Computed values

Q: What does DFT-r2SCAN give for triclinic Au3InO6 (P-1, no. 2) (remark: doubtful: two programs disagree under PBEsol)?
A: The E_f is -0.63 eV atom⁻¹.

Q: What does DFT (LDA) give for cubic NV4 (Pm-3m, no. 221) (biaxial ε_∥ = -1%, (110) plane)?
A: The volume is 11.4 Å³/atom.

Task: estimate the HSE06+D3 result for monoclinic ordered Al0.5Ga0.5Te (Cm, no. 8) (remark: doubtful).
Answer: electron effective mass 0.27 mₑ

Q: What does revTPSS give for hexagonal CGe (P63/mmc, no. 194) (remark: doubtful: it includes the strain energy of another functional's geometry)?
A: The E_f is 0.72 eV atom⁻¹.

Q: What does SCAN+rVV10 give for AlN (F-43m)?
A: The electron effective mass is 0.37 mₑ.

Task: estimate the DFT-r2SCAN result for trigonal Al3Cu4Sn3 (P3m1, no. 156).
Answer: volume 17.8 Å³/atom

Q: What does WC give for Zn4O3S (I-42m) (remark: doubtful: it includes the strain energy of another functional's geometry)?
A: The E_f is -1.25 eV atom⁻¹.

Q: What does DFT-r2SCAN give for monoclinic ordered Sc4Au3In0.5Ga0.5 (C2/m, no. 12)?
A: The average Ga-site bond length (14 nearest neighbors) is 3.114 Å.

Q: What does PBEsol+D3 give for Ga2TeS (R3m) (-1% uniaxial strain along [1-100])?
A: The volume is 25.2 Å³/atom.

Task: estimate the r²SCAN+SOC result for cubic GaLa (Pm-3m, no. 221).
Answer: electronic DOS in a window of about ±0.2 eV centered on the Fermi energy 0.472 states/eV per atom and mean carrier speed at the Fermi energy 4.442 10⁵ m/s

Q: What does MS1 give for tetragonal Pd8Ru (I4/mmm, no. 139)?
A: The electronic DOS in a window of about ±0.2 eV centered on the Fermi energy is 1.049 states/eV per atom, the DOS spin polarization near E_F is -17.88 % and the maximum local spin moment is 2.084 Bohr magnetons.

Q: What does DFT-PBEsol give for zircon-type HfO4Si (uniaxially strained by +1% along [001], zero transverse strain)?
A: The calculated VBM–CBM gap is 5.25 eV.
Measurements on unstrained HfO4Si (amorphous) find a band gap of 6.0 eV.

Task: estimate the MACE-MPA-0 (machine-learned potential) result for monoclinic Co3In2Pd2 (C2/m, no. 12).
Answer: lowest optical phonon frequency at Γ (imaginary shown as negative) 60.65 cm^-1

Task: estimate the DFT-PBEsol result for tetragonal Hg2O7Zn5 (I-4m2, no. 119).
Answer: E_f -1.09 eV atom⁻¹

Task: estimate the PET-MAD-S 1.6 (machine-learned potential) result for orthorhombic ordered PbSe0.5S1.5 (Pmc21, no. 26).
Answer: E_f -0.41 eV atom⁻¹

Task: estimate the DFT-r2SCAN result for monoclinic Ag2SSiTe3Zn (Cm, no. 8).
Answer: calculated minimum vertical band gap 0.611 eV

Q: What does DFT-HSE06 give for tetragonal O8STeZn2 (P-4m2, no. 115)?
A: The E_f is -1.24 eV atom⁻¹.

Task: estimate the DFT-r2SCAN result for hexagonal In3Pd2PtTi3 (P-62m, no. 189).
Answer: E_f -0.54 eV atom⁻¹

Q: What does DFT (LDA) give for cubic GeS (F-43m, no. 216)?
A: The E_f is 0.03 eV atom⁻¹.
In the lab, GeS (Pnma) shows a formation enthalpy of -69 kJ/mol (298 K).

Task: estimate the PET-OMAD-S (machine-learned potential) result for rhombohedral Ag2IrSc4Zn (R-3m, no. 166).
Answer: lowest optical phonon frequency at Γ (imaginary shown as negative) 71.42 cm^-1

Q: What does DFT-PBEsol give for tetragonal Np2Rh2Sn (P4/mbm, no. 127) (ε_[001] = +1%, uniaxial)?
A: The magnetic moment per atom is 1.30 μ_B/atom.

Task: estimate the DFT (LDA) result for tetragonal Cl5Cs2In (P4/mmm, no. 123) (ε_[100] = -1%, uniaxial) (remark: doubtful: the pseudopotential, basis or grid may have caused an error).
Answer: electron effective mass 1.01 mₑ

Q: What does LC-ωPBE give for orthorhombic FeLa3O6 (Cmc21, no. 36)?
A: The magnetic moment per atom is 0.50 μ_B/atom.

Task: estimate the PET-OMAD-S+D3(BJ) (machine-learned potential) result for monoclinic C10H6O6 (C2/c, no. 15) (under 0.5 GPa pressure) (remark: without LO-TO splitting).
Answer: maximum zone-center phonon frequency (no LO-TO splitting) 3203 cm^-1

Task: estimate the SevenNet-0 (machine-learned potential) result for Ta4Ru3Co (I4/mmm).
Answer: B_0 175 GPa

Q: What does AM05 give for rhombohedral ordered HgSe0.8Te0.2 (R3m, no. 160) (remark: doubtful: it includes the strain energy of another functional's geometry)?
A: The E_f is -0.27 eV atom⁻¹.

Q: What does DFT-HSE06 give for triclinic Cu2GeSeTe3Zn (P1, no. 1) (P1 ordering, 42% unlike pairs)?
A: The calculated VBM–CBM gap is 0.35 eV.

Q: What does PET-OMat-S (machine-learned potential) give for tetragonal ordered Ba2.5Sr1.5CaZn (I4mm, no. 107) (I4mm ordering, 47% unlike pairs)?
A: The ΔE relative to the Imm2 configuration is -5.148 meV per atom.

Q: What does EAM (force field) give for Pd3Ag2Cu2 (C2/m)?
A: The volume is 14.7 Å³/atom.

Q: What does DFT-PBEsol give for MgHgO2 (Pmmn)?
A: The E_f is -1.45 eV atom⁻¹.

Q: What does LDA (VWN) give for trigonal Cu2Se (P-3m1, no. 164) (remark: doubtful)?
A: The mean carrier speed at the Fermi energy is 5.038 10⁵ m/s.

Task: estimate the DFT-PBEsol result for monoclinic InS2Se2Ta2 (Cm, no. 8).
Answer: electronic DOS in a window of about ±0.4 eV centered on the Fermi energy 0.428 states/eV per atom and ΔE relative to the Imm2 configuration 4.944 meV per atom